First-principles data

We ran RPBE on rescaled PBEsol geometries on a kink in the B step (close-packed, with a triangular microfacet) on the (111) surface of Cu in Fm-3m (unreconstructed, from the vicinal (17 19 9) surface with kinks 11.4 Å apart and terraces 7.3 Å wide) (remark: the same calculation in r2SCAN+rVV10 missed its lab check; not converged with the slab's thickness or the k-mesh) and found that its average distance between independent, thermally generated kinks as estimated at 25 °C is 10 nm.